Formula	System	Functional	Remark	Minimum interatomic distance to Ta [Å]
excess Ta atom dissolved in fluorosilicate glass (SiOF) at 7% F	charge state 0, averaged over the lowest-energy site in each cell	r2SCAN	this method missed its lab check; the glass is a bond-switching model	1.87